bilayer of SnSSe (Se-Sn-S from the bottom) on GaSe in AbbA AbC stacking, stacking order: bottom → top, anions: uppercase, in-plane lattices: strained to match by HSE06-D3(BJ) on r2SCAN+rVV10 geometries (remark: not checked against measurements; sensitive to the layer spacing, which this method didn't relax) -> energy difference from the AbbA BcA-stacked bilayer 109.51 meV per unit cell
a bilayer of ZrSSe (Se-Zr-S from the bottom) on GaSe in AbbA AbC stacking, sites lettered from the bottom, anions in capitals, strained to a common lattice by r2SCAN+rVV10 (remark: not checked against measurements) -> energy difference from the AbbA BcA-stacked bilayer 73.81 meV per unit cell, distance from the top atomic plane of the lower layer to the bottom atomic plane of the upper layer 3.810 angstrom, electrostatic potential step Δφ across the slab (vacuum above minus below) -63.8 mV